amorphous phase of In-Ga-Zn-O with 5:1:6 cation stoichiometry, O atom (bonded to 2 In and 1 Zn; 3.21 Å from the defect) at an O vacancy (charge 0; the missing O was bonded to 4 Zn; nearest metals Zn at 1.5 Å, Zn at 1.6 Å, Zn at 1.7 Å, Zn at 2.9 Å and Zn at 3.2 Å)
functional: HSE06 on r2SCAN geometries
remark: such values missed their lab check; a learned potential made the glass
quadrupole coupling C_Q of ¹⁷O: 4.58 MHz

the reaction Ir(MeCp)(chd)* → Ir(cyclo[CH2CHCHCHCHCH])(MeCp)* + H* on Ir(211) precovered with 7.7 O per nm², 1.82 nm² cell, chd: 1,3-cyclohexadiene
functional: RPBE//rev-vdW-DF2
remark: the barrier may be far too high, as the path may not begin at the reactant's lowest pose
energy of the transition state relative to the gas-phase reactant: 3.43 eV

a 3-atom Cu cluster on bare GaAs(110), lowest form found, unreacted with the surface
functional: r2SCAN+rVV10
remark: this method missed its lab check; the intact adatom is only metastable
binding energy per atom against isolated adatoms (positive if bound): 0.50 eV

Si2H6* ⟶ SiH3SiH2* + H* on a 15.8 nm⁻² Si-precovered, Si-terminated PtSi(011) surface (b < a < c), cell cross-section 1.58 nm^2
functional: harmonic transition-state theory on r2SCAN+rVV10//rev-vdW-DF2
remark: the same calculation in rev-vdW-DF2 missed its lab check on clean surfaces' barriers; the surface itself rearranges; the layer rearranges into a lower form than its reference; an adsorbed state may be short-lived; the search may have missed a lower arrangement of the layer
log10 of the backward rate constant in s⁻¹ (300 °C, per site at unit coverages): -4.3

an extra Y atom in silicon-rich hydrogenated amorphous silicon nitride (SiN:H) with 13% H, Fermi level at mid-gap
functional: r2SCAN+rVV10 on r2SCAN geometries
remark: not checked against measurements; the glass is a bond-switching model
most stable charge state: 1 e

wurtzite AlN, (V(N)–Ca(Al)) defect complex, charge +1, spin 1/2, about Cs symmetry, nucleus: N with 4 Al at 1.82 to 1.90 Å, 1.82 Å from the atom with the most spin, mean of 2 alike
functional: r2SCAN on HSE06 geometries
remark: in a test radical the isotropic part was over 25% off the all-electron value
isotropic ¹⁴N hyperfine coupling a: 7.43 MHz
axial ¹⁴N hyperfine coupling b (A∥ = a + 2b): 1.81 MHz

HfZrO4 (space group Pc), (H(i)–La(Hf)) defect complex, polar orthorhombic, layer-by-layer Hf/Zr ordering on (001), defect charge -2
functional: r2SCAN meta-GGA
remark: such values missed their lab check, which had only other elements
initial-state Zr 3d binding-energy shift from the perfect crystal (one atom 2.6 Å from the defect's centre): -0.51 eV

SiO2/Al0.25Ga0.75N (polar faces), N dangling bond (backed by two Al and one Ga) with O in place of the N (charge 0; 1.0 Å into the Al0.25Ga0.75N from the interface at the N face (000-1) of Al0.25Ga0.75N; nearest its centre are O at 0.0 Å, Al at 1.8 Å and Al at 1.8 Å) in a stack
functional: PBEsol on HSE06 geometries
remark: atoms' shifts narrowly missed their lab check; one small model of the interface
initial-state Al 2p binding-energy shift caused by the defect (mean over 2 atoms 1.8 Å from the defect's centre): 0.24 eV
initial-state Ga 2p binding-energy shift caused by the defect (one atom 1.9 Å from the defect's centre): 0.24 eV
initial-state Ga 2p binding-energy shift caused by the defect (one atom 2.8 Å from the defect's centre): -0.04 eV
initial-state N 1s binding-energy shift caused by the defect (mean over 2 atoms 2.9 Å from the defect's centre, the lower in value of 2 sorts there): -0.04 eV
initial-state N 1s binding-energy shift caused by the defect (one atom 2.9 Å from the defect's centre, the higher in value of 2 sorts there): 0.03 eV
initial-state O 1s binding-energy shift caused by the defect (one atom 3.0 Å from the defect's centre, the lower in value of 2 sorts there): -0.11 eV

Y2O3 (amorphous), reaction Y-O + NH3 → Y-NH2 + H-O of one molecule with one Y-O bond, bond length 2.33 Å, site chosen for a low product, attacked atom Y (7 O), leaving atom O (4 Y, at 103°, 132° and 139° to the bond)
functional: r2SCAN+rVV10
remark: barely checked against measurements; a learned potential made the glass; other bonds change too; probably about 0.2 eV too low, to judge by coupled cluster on molecules; the search is unsure in glasses with a metal
activation barrier (from the molecule's lowest state beside the bond): 0.29 eV

fourth transition state in the aqueous cleavage of the Si-O bond of Si(OH)2F-OSi(OH)3 (a cluster model of SiO2) by acid hydrolysis with H3O⁺, 4 further explicit waters, etchant at 1 mol/L, associative path; at this point: Si-O breaks
functional: ωB97M-V/SMD//B3LYP-D4
Si-O Wiberg bond order (bond to the leaving group): 0.21
intrinsic atomic orbital charge on the central Si: 1.97 e
intrinsic atomic orbital charge on the leaving O: -0.87 e

Si(100)-(2×1)-H phase with all dimers doubly occupied as H–Si–Si–H, band of the Si-H stretch of SiH bonded to three Si (2 modes per cell) at the reacting site after the step Si-H* + CoCp2 → Si-C5H5* + CoH(C5H5), supercell cross-section 1.2 nm²
functional: rev-vdW-DF2
remark: the product may have lower forms
harmonic wavenumber (intensity-weighted mean): 2113 cm-1

the reaction Hf(NH3)Cp2Cl2* → Hf(HCl)(NH2)Cp2Cl* on Hf/N-terminated HfN(100)
functional: harmonic transition-state theory on optB88-vdW//rev-vdW-DF2
remark: the same calculation in rev-vdW-DF2 missed its lab check on barriers; an adsorbate's ring lies on the surface, and has nearly left its metal; the barrier may be far too high, as the path may not begin at the reactant's lowest pose; only an estimate, as no saddle converged
log10 of the backward rate constant in s⁻¹ (300 °C): -7.7